We ran M06-SX on YTlSe<sub>2</sub> (R-3m) and found that its calculated band gap E<sub>g</sub> is 1.79 eV.
We ran DFT-HSE06 on Lu<sub>4</sub>Ti<sub>2</sub>MgZnN<sub>2</sub> (I4/mmm) and found that its calculated band gap E<sub>g</sub> is 0.00 eV.
We ran GW (G0W0 from r2SCAN) on InVO4 (P2/c) (on the lattice of InTaO4) and found that its calculated band gap E<sub>g</sub> is 2.75 eV.
We ran evGW0@r2SCAN on PtHgS<sub>2</sub> (P3m1) and found that its calculated band gap E<sub>g</sub> is 1.47 eV.